First-principles data

Q: What does the relaxation of a second structure type (r²SCAN) give for the sodium cadmium arsenide NaCdAs (P6₃mc, hexagonal)?
A: The DFT bandgap difference (half-Heusler minus original structure) is -0.10 eV and the relative change in volume on going to the half-Heusler phase is 5.8 %.

Task: estimate the the relaxation of a second structure type (r²SCAN) result for LiPtSn (P63/mmc).
Answer: DFT bandgap difference (half-Heusler minus original structure) 0.00 eV and relative change in volume on going to the half-Heusler phase 12.2 %

Task: estimate the the relaxation of a second structure type (r²SCAN) result for the rhodium palladium arsenide RhPdAs (P4/nmm, tetragonal).
Answer: DFT bandgap difference (half-Heusler minus original structure) 0.00 eV and relative change in volume on going to the half-Heusler phase 3.1 %

Q: What does the relaxation of a second structure type (r²SCAN) give for NaFeAs (P4/nmm)?
A: The DFT bandgap difference (half-Heusler minus original structure) is 0.15 eV and the relative change in volume on going to the half-Heusler phase is 6.6 %.

Task: estimate the the relaxation of a second structure type (r²SCAN) result for the strontium gold phosphide SrAuP (P6₃/mmc, hexagonal).
Answer: DFT bandgap difference (half-Heusler minus original structure) 0.00 eV and relative change in volume on going to the half-Heusler phase 6.4 %